DFT results

the third transition state in the aqueous cleavage of the Ti-O bond of Ti(OH)2F-OTi(OH)3 (a cluster model of TiO2) by H3PO4 (3 further explicit waters, etchant at 1 mol/L, a path on which the metal first binds the new group; at this point: Ti-O breaks) was studied in ωB97M-V/SMD//B3LYP-D4 (remark: the vibrations don't confirm a saddle), where its Ti-O Wiberg bond order (bond to the leaving group) equals 0.04, its intrinsic atomic orbital charge on the central Ti equals 1.56 e and its intrinsic atomic orbital charge on the leaving O equals -0.73 e.